Pt on In's site in InAlP2 in P-4m2 was studied in r²SCAN, where its shortest Pt–P separation, defect charge +2 equals 2.34 Å, its Pt dopant offset from the lattice site at q = +2 equals 0.01 Å, its shortest Pt–P separation, defect charge +1 equals 2.35 Å, its Pt dopant offset from the lattice site at q = +1 equals 0.02 Å, its shortest Pt–P separation, defect charge 0 equals 2.35 Å and its Pt dopant offset from the lattice site at q = 0 equals 0.04 Å.
Pt replacing Al in cubic ordered Ga0.75Al0.25P in P-43m, No. 215 (an ordered alloy) was studied in HSE, where its shortest Pt–P separation, defect charge +1 equals 2.30 Å, its Pt dopant offset from the lattice site at q = +1 equals 0.22 Å, its shortest Pt–P separation, defect charge 0 equals 2.31 Å, its Pt dopant offset from the lattice site at q = 0 equals 0.20 Å, its shortest Pt–P separation, defect charge -1 equals 2.32 Å and its Pt dopant offset from the lattice site at q = -1 equals 0.01 Å.